First-principles data

[r²SCAN] trigonal KSi18As6 (P-31m): density = 2.75 g/cm³, energy above competing phases = 37 meV/atom, cohesive energy = 4.17 eV/atom, states at Fermi level = 0.23 per eV per atom
[r²SCAN] orthorhombic ZrRhAs (Pnma): density = 9.02 g/cm³, energy above competing phases = -122 meV/atom, cohesive energy = 5.83 eV/atom, states at Fermi level = 0.07 per eV per atom
[r²SCAN+rVV10] tetragonal LaInSb (P4/nmm): density = 6.47 g/cm³, energy above competing phases = 44 meV/atom, cohesive energy = 4.19 eV/atom, states at Fermi level = 0.26 per eV per atom
[r²SCAN] monoclinic RbV3O8 (P2_1/m): density = 3.66 g/cm³, cohesive energy = 5.65 eV/atom
[r²SCAN] hexagonal Ca2Y3Ge3 (P6_3/mcm): density = 4.53 g/cm³, energy above competing phases = 26 meV/atom, cohesive energy = 4.37 eV/atom, states at Fermi level = 0.11 per eV per atom
[r²SCAN+rVV10] La5AgS8 (I-4): density = 5.36 g/cm³, energy above competing phases = 21 meV/atom, cohesive energy = 5.76 eV/atom
[r²SCAN] cubic titania (Fd-3m): density = 3.63 g/cm³, cohesive energy = 6.58 eV/atom [measured: TiO2 (phase not stated): cohesive energy 436 kcal/mol (298 K); TiO2 (rutile, P42/mnm): density 4.2 g/cm³ (specific gravity)]
[r²SCAN] orthorhombic Si3O3N2 (Cmc2_1): density = 2.77 g/cm³, energy above competing phases = 6 meV/atom, cohesive energy = 6.28 eV/atom
[r²SCAN] cubic ThRuTe (F-43m): density = 10.26 g/cm³, energy above competing phases = 95 meV/atom, cohesive energy = 5.68 eV/atom
[r²SCAN+U] orthorhombic Sr3FeGaO6 (Cmcm): density = 5.32 g/cm³, energy above competing phases = 12 meV/atom
[r²SCAN] K2MgSiTe4 (I-42m): density = 3.99 g/cm³, energy above competing phases = -14 meV/atom, cohesive energy = 3.03 eV/atom
[GGA-PBEsol] tetragonal BaCa2NTe (P4/mmm): density = 4.56 g/cm³, energy above competing phases = 192 meV/atom, states at Fermi level = 0.35 per eV per atom
[r²SCAN] tetragonal Mn2AlSiAs4 (I-4): density = 4.20 g/cm³, energy above competing phases = 117 meV/atom, cohesive energy = 3.57 eV/atom, states at Fermi level = 0.27 per eV per atom
[r²SCAN] orthorhombic NaRh5P3 (Pnma): density = 8.14 g/cm³, energy above competing phases = 41 meV/atom, cohesive energy = 5.05 eV/atom, states at Fermi level = 0.34 per eV per atom
[r²SCAN] orthorhombic Cs2PdS (Cmcm): density = 5.36 g/cm³, energy above competing phases = 71 meV/atom, cohesive energy = 2.95 eV/atom
[r²SCAN+rVV10] orthorhombic B2AsP (Pna2_1): density = 4.21 g/cm³, energy above competing phases = 20 meV/atom, cohesive energy = 5.09 eV/atom
[r²SCAN] monoclinic Zn4Ta2O9 (C2/c): density = 7.24 g/cm³, energy above competing phases = 19 meV/atom, cohesive energy = 5.47 eV/atom
[r²SCAN+rVV10] PtGe2Si3As2 (P-1): density = 6.25 g/cm³, energy above competing phases = 53 meV/atom, cohesive energy = 4.55 eV/atom
[r²SCAN] cubic Ti3TaN4 (Pm-3m): density = 8.06 g/cm³, energy above competing phases = 64 meV/atom, cohesive energy = 6.86 eV/atom, states at Fermi level = 0.42 per eV per atom
[r²SCAN] triclinic TlDy15O23(O2) (P1): density = 8.38 g/cm³, energy above competing phases = 26 meV/atom
[r²SCAN+rVV10] orthorhombic Cs2RbAl2AsSe3 (Pnma): density = 4.01 g/cm³, energy above competing phases = 55 meV/atom, cohesive energy = 3.52 eV/atom
[r²SCAN] rhombohedral AuHf2(PO4)3 (R-3c): density = 5.41 g/cm³, energy above competing phases = 59 meV/atom, cohesive energy = 6.03 eV/atom
[r²SCAN] tetragonal Be2AsI (I-42d): density = 4.35 g/cm³, energy above competing phases = 95 meV/atom, cohesive energy = 3.20 eV/atom
[r²SCAN] tetragonal Ta4HgBi2 (I4/mmm): density = 13.38 g/cm³, energy above competing phases = 20 meV/atom, cohesive energy = 5.25 eV/atom, states at Fermi level = 0.40 per eV per atom